1. tetragonal TiNb2Ru3 (P4/mmm), (110) surface, slab thickness = 10.7 Å: PBEsol work function 4.50 eV
2. tetragonal PtNi5 (P4/mmm), (110) surface, slab thickness = 10.9 Å: HSE06 work function 4.57 eV
3. CrB-type ScSi (Cmcm), (100) surface, 4.0 Å film: LDA work function 4.06 eV
4. monoclinic Pd5Ag2 (C2/c), (001) surface, slab thickness = 7.1 Å: rev-vdW-DF2 (remark: doubtful) work function 4.95 eV